Calculated properties

The (110) surface of tetragonal TaNb2Mn3 intermetallic in P4/mmm, tetragonal (6.4 Å film) was studied in AM05, where its net magnetization equals 0.48 Bohr magnetons per atom.
Within HSE12, orthorhombic uranous-uranic oxide (U3O8) in Cmmm, orthorhombic is found to have a net magnetization of 0.18 Bohr magnetons per atom.
tetragonal Al2Co2RhRuTa2 in P-4m2, tetragonal was studied in WC, where its net magnetization equals 0.26 Bohr magnetons per atom.
Within LDA, the (100) surface of U2Co2Sn in P4/mbm (10.8 Å film) is found to have a net magnetization of 0.19 Bohr magnetons per atom.
monoclinic Fe3Co6Ni2Pd4 intermetallic in Cm, monoclinic was studied in PBEsol, where its net magnetization equals 1.39 Bohr magnetons per atom.
Within r2SCAN+rVV10, a sheet of 1T-CrTe2 in P-3m1 (1 layer) is found to have a net magnetization of 0.84 Bohr magnetons per atom.
The (100) surface of Fe4Pt2Pd2Ni in C2/m (21.5 Å film) was studied in PBEsol, where its net magnetization equals 1.52 Bohr magnetons per atom.
Within HSE03, the (110) surface of tetragonal CoPt2 intermetallic in I4/mmm, tetragonal (7.6 Å film) is found to have a net magnetization of 0.99 Bohr magnetons per atom.
Within PBEsol, the (100) surface of tetragonal NpAsTe in P4/nmm, tetragonal (6.1 Å film) is found to have a net magnetization of 1.13 Bohr magnetons per atom.
orthorhombic BaSr2RhO5 (barium strontium rhodium oxide) in Immm, orthorhombic was studied in PBEsol, where its net magnetization equals 0.00 Bohr magnetons per atom.
The (110) surface of V3Se4 in C2/m (9.6 Å film) was studied in r2SCAN (remark: not the ground state), where its net magnetization equals 1.00 Bohr magnetons per atom.
Within PBEsol, a thin film exposing the (001) face of RbTiSe2 (rubidium titanium selenide) (about 8 Å thick (on the ordered crystal's own axes), with Te for the outermost Se) is found to have a net magnetization of 0.25 Bohr magnetons per atom.
Within LDA, the (001) surface of CrGe2 in Pnma (4.1 Å film) is found to have a net magnetization of 1.04 Bohr magnetons per atom.
Within vdW-DF-cx, tetragonal Co2Cu5 intermetallic in I4/mmm, tetragonal is found to have a net magnetization of 0.43 Bohr magnetons per atom.
Within r2SCAN, the (001) surface of orthorhombic TaV2Ge6 (tantalum vanadium germanide) in C222, orthorhombic (13.2 Å film) is found to have a net magnetization of 0.27 Bohr magnetons per atom.
monoclinic CrPd2Au6 intermetallic in C2/m, monoclinic was studied in LDA (remark: not the ground state), where its net magnetization equals 0.44 Bohr magnetons per atom.
The (101) surface of tetragonal BaCo6As4 (barium cobalt arsenide) in I4/mmm, tetragonal (11.2 Å film) was studied in PBEsol, where its net magnetization equals 0.12 Bohr magnetons per atom.
Within r2SCAN, the (100) surface of Fe6Ga2Al in C2/m (3.9 Å film) (remark: doubtful: the cells may differ in a second way, such as a distortion that only some of them made, so their differences needn't come from the stated change) is found to have a net magnetization of 1.87 Bohr magnetons per atom.
Within HSE06, tetragonal Rh3CoGa4 intermetallic in P4/mmm, tetragonal is found to have a net magnetization of 0.15 Bohr magnetons per atom.
tetragonal NdNi2Ge2 (neodymium nickel germanide) in I4/mmm, tetragonal was studied in r2SCAN, where its net magnetization equals 0.74 Bohr magnetons per atom.
A (001) film of HfCrP (about 8 Å thick, with Nb for the outermost Hf) was studied in r2SCAN (remark: doubtful), where its net magnetization equals 0.04 Bohr magnetons per atom.
The (001) surface of FeCo2 in C2/m (15.8 Å film) was studied in r2SCAN, where its net magnetization equals 2.19 Bohr magnetons per atom.
Within PBEsol, monoclinic FeCo3Pt intermetallic in P21/m, monoclinic is found to have a net magnetization of 1.57 Bohr magnetons per atom.
A thin film exposing the (11-20) face of Pt2NiAg intermetallic (about 8 Å thick, with Cu for the outermost Ag) was studied in HSE12, where its net magnetization equals 0.52 Bohr magnetons per atom.